DFT results

| compound | symmetry | functional | EFG tensor eigenvalue Vzz for Rb [×10²¹ V/m²] | (Vxx − Vyy)/Vzz at the Rb site | size of the Rb NMR quadrupolar coupling CQ [MHz] | highest nuclear quadrupole resonance frequency of rubidium [MHz] | EFG tensor eigenvalue Vzz for Gd [×10²¹ V/m²] | (Vxx − Vyy)/Vzz at the Gd site |
|---|---|---|---|---|---|---|---|---|
| Rb2GdYTe4 | P-3m1, no. 164 | r²SCAN+rVV10 | -3.93 | 0.00 | 12.7 | 6.35 | 0.48 | 0.09 |